DFT-LDA predicts that manganese iodide (MnI2) (space group C2/m, No. 12) (+3.6% strain along [010], no Poisson relaxation) (remark: doubtful) has a reciprocal of the direction-averaged inverse hole effective mass of 0.708 m_0.

GGA-PBE gives InNaGeS4 (space group P63, No. 173) (at a pressure of 4 GPa) (remark: doubtful) a reciprocal of the direction-averaged inverse hole effective mass of 1.494 m_0.

GGA-PBE predicts that P2O5 (space group Fdd2) has a reciprocal of the direction-averaged inverse hole effective mass of 4.381 m_0.

GGA-PBEsol predicts that tungsten molybdenum oxide (WMoO6) (space group Pmm2, No. 25) (+0.75% uniaxial strain parallel to [001]) (remark: doubtful: the gap is so narrow that the bands may be inverted) has a reciprocal of the direction-averaged inverse hole effective mass of 1.645 m_0.

MS2 gives an atomically thin sheet of Zr2Se3S (isotropic in-plane strain of -3%) a reciprocal of the direction-averaged inverse hole effective mass of 0.191 m_0, a total energy per atom referenced to zero strain of 22.14 meV atom⁻¹ and a mean in-plane 2D stress (positive = tensile) of -2.904 N/m.

GGA-PBE gives lithium tantalum niobium oxide (Li2TaNbO6) (space group R-3, No. 148) a reciprocal of the direction-averaged inverse hole effective mass of 1.847 m_0.

GGA-PBE predicts that Cd4SeTe3 (space group Cm, No. 8) (biaxial ε_∥ = -2.4%, (100) plane) has a reciprocal of the direction-averaged inverse hole effective mass of 0.149 m_0, a total energy per atom referenced to zero strain of 9.138 meV atom⁻¹ and a half-trace of the in-plane stress tensor (compression negative) of -1.746 GPa.

In experiments on unstrained TiO2 (anatase, I41/amd), the hole mass is 0.8 m_e. GGA-PBEsol gives titanium oxide (TiO2) (space group Fd-3m, No. 227) (biaxial ε_∥ = +1.2%, (001) plane) (remark: doubtful) a reciprocal of the direction-averaged inverse hole effective mass of 1.270 m_0.

DFT-LDA predicts that Al2TeSe (space group P3m1, No. 156) has a reciprocal of the direction-averaged inverse hole effective mass of 0.298 m_0.

GGA-PBEsol gives In4P3As (space group Amm2) (remark: doubtful: the gap is so narrow that the bands may be inverted) a reciprocal of the direction-averaged inverse hole effective mass of 0.071 m_0.

r²SCAN predicts that Cd3Hg2ZnTe6 (space group P3m1) has a reciprocal of the direction-averaged inverse hole effective mass of 0.129 m_0.

DFT-LDA gives MgZn7O8 (space group Pm) (+0.8% uniaxial strain along [010]) a reciprocal of the direction-averaged inverse hole effective mass of 0.553 m_0.